Simulation summary

According to HSE06 hybrid DFT, interstitial hydrogen near the interface between SiO2 and Ge(001) (2.4 Å inside a-SiO2 from interface 2, coordinated by 1 O (q = +1) or 1 H (q = -1)) (remark: one site in one model; the defect moves or rebonds away from this site; this method missed its lab check) has an isotropic 73Ge hyperfine parameter at the most spin-polarized atom in charge state 0 of -200.1 MHz.